Computed values

Calculations on one CH4 molecule in regular-density glassy SiO₂ (structure created by bond switching) (at one cell's bottleneck, in a ring of 10 Si and 10 O atoms, centred 2.54 Å from the nearest atom of the undisturbed glass, closest contact H to O 2.16 Å) with rev-vdW-DF2 on r2SCAN+rVV10 geometries (remark: not checked against measurements; the glass is a bond-switching model) yield a permeation barrier (highest point on the lowest-barrier path through the glass, relative to the free gas) of 0.62 eV and an activation energy for diffusion, from the most stable site to the top of the easiest path through the glass of 0.88 eV.